- reaction of RuCl4 with SiH2Cl2 to form Ru(SiHCl2)Cl3 and HCl in the gas phase: ωB97X-D3(BJ) separation between the H and Si atoms of the second reactant's reacting bond 1.47 angstrom, Mayer bond order of the reacting H-Si bond in the second reactant 0.94